{"formula": "amorphous form of InGaZnO4", "case": "O atom (bonded to 1 Ga and 2 Zn; 2.69 Å from the defect) at an O vacancy holding one H (charge +1; as H on metal; the missing O was bonded to 1 In, 1 Ga and 1 Zn; nearest metals Ga at 1.7 Å, Zn at 2.1 Å, In at 2.3 Å, Zn at 2.8 Å and Zn at 3.0 Å)", "xc": "r2SCAN", "remark": "not checked against measurements; a learned potential made the glass; without the cell's charged background, about 0.2 eV higher per unit of positive charge; with the core hole its sign may differ", "initial-state ΔBE(O 1s) vs. the O mean in the defect-free film [eV]": 0.11, "initial-state contribution to the O 1s binding energy shift, referenced to the same atom with no defect present [eV]": 0.10}